Q: What does DFT-r2SCAN give for MgTi4S8 [F-43m]?
A: The volumetric mass density is 3.02 g/cm^3, the energy relative to the most stable decomposition products is 23 meV/atom, the cohesive energy (E_coh) is 4.95 eV per atom and the total density of states (TDOS) at EF is 0.27 per eV per atom.

Q: What does DFT-r2SCAN give for FeIr4 (101) [I4/m, no. 87]?
A: The surface energy per unit area is 2.87 J/m2.

Task: estimate the DFT-r2SCAN result for Lu5GaTe4 [I4/m, no. 87].
Answer: heat of formation -1.23 eV per atom

Task: estimate the DFT-HSE06 result for VSb3O6(SO4)4 [P1, no. 1].
Answer: calculated band-gap energy (incl. SOC) 3.05 eV

Q: What does DFT-r2SCAN give for Mg3Pt [P63/mmc]?
A: The volumetric mass density is 5.88 g/cm^3, the energy relative to the most stable decomposition products is 17 meV/atom, the cohesive energy (E_coh) is 3.31 eV per atom and the total density of states (TDOS) at EF is 0.48 per eV per atom.

Task: estimate the DFT-r2SCAN result for HfRuTe (110) [F-43m, no. 216] (remark: on (110), C next to Hf and Ru, H to Ru).
Answer: r2SCAN activation energy for CH4 dissociation from the gas phase 0.32 eV, r²SCAN barrier height ΔE‡ for dissociating adsorbed CH4 0.57 eV and transition-state (TS) energy for CH4 splitting at the r2SCAN level 0.32 eV

Task: estimate the r2SCAN+rVV10 result for Mg3Sc6Zr2Te14Se2 [R3m].
Answer: total magnetic moment per atom 0.00 μB per atom

Q: What does DFT-r2SCAN give for Ti2BiO [Cmcm, no. 63] (remark: the magnetic order is undecided)?
A: The maximum local moment m_max is 0.54 Bohr magnetons, the spontaneous magnetization is 0.15 T, the magnitude of the spin polarization at the Fermi level is 12 % and the energy advantage of parallel spin alignment over the best alternative arrangement is 0.0 meV per magnetic atom.

Q: What does DFT-r2SCAN give for Ta8SeS [C2/m]?
A: The total magnetic moment per atom is 0.00 μB per atom.

Q: What does DFT-r2SCAN give for TaAgAl [P4/nmm, no. 129]?
A: The heat of formation is -0.15 eV per atom.

Task: estimate the DFT-r2SCAN result for Cs2NiO4 [Pnma, no. 62].
Answer: average volume per atom 20.7 A^3/atom

Task: estimate the DFT-r2SCAN result for SrTh2N3 [P-3m1].
Answer: calculated band gap 0.00 eV

Task: estimate the DFT-r2SCAN result for CsMgP [P4/nmm, no. 129].
Answer: volumetric mass density 3.56 g/cm^3, energy relative to the most stable decomposition products -145 meV/atom and cohesive energy (E_coh) 2.71 eV per atom

Task: estimate the band alignment in G0W0 (on r2SCAN's bands) result for HgOS (01-12) [R-3m, no. 166] (remark: a learned potential puts a cut that couldn't be used 0.06 J/m² lower; the crystal distorts in a learned potential).
Answer: ionisation energy of the most stable surface (G₀W₀) 8.17 eV and G0W0 electron affinity 4.72 eV

Q: What does DFT-r2SCAN give for Sr6Ce2O9 [Cmcm]?
A: The average volume per atom is 17.1 A^3/atom.

Task: estimate the r2SCAN+rVV10 result for WReON3H2 [Pm, no. 6].
Answer: G 55 GPa and elastic modulus 147 GPa

Task: estimate the DFT-r2SCAN result for BeSiAs2 [Pmc21, no. 26].
Answer: heat of formation -0.28 eV per atom

Task: estimate the DFT-r2SCAN result for NaSr7Ir4Ta4O24 [P1, no. 1].
Answer: heat of formation -2.60 eV per atom

Q: What does DFT-r2SCAN give for Li2HgSiO4 [Pc, no. 7]?
A: The heat of formation is -2.12 eV per atom.

Task: estimate the r2SCAN+rVV10 result for MgRhSb (100) [F-43m, no. 216].
Answer: E_vac − EF 4.05 eV

Q: What does DFT-r2SCAN give for KZn4P3 [Cmcm, no. 63]?
A: The heat of formation is -0.42 eV per atom.

Q: What does r2SCAN+rVV10 for the defects, against the other code's G0W0 band edges give for Sr3AlO4F [I4/mcm, no. 140]?
A: The p-type pinning energy E_pin(p) − E_VBM(G₀W₀) is 1.26 eV and the n-type doping limit below the G0W0 CBM is 2.02 eV.

Task: estimate the DFT-r2SCAN result for α-Fe2O3.
Answer: average surface energy γ_avg of the Wulff particle 1.30 J/m2, fraction of the Wulff shape covered by the predominant {hkl} family 39 %, Wulff shape flatness 1, crystal elongation from the Wulff construction 1.03, degree of sphericity of the equilibrium crystal habit 0.96 and 5 nm particle formation energy -1.586 eV per atom
When Fe2O3 (R-3c) is measured, the mean surface energy is 1.357 J/m² (haematite, surface free energy in vacuo).

Task: estimate the G0W0 with spin-orbit coupling result for Bi8As16O35 [P1, no. 1].
Answer: calculated band gap 3.15 eV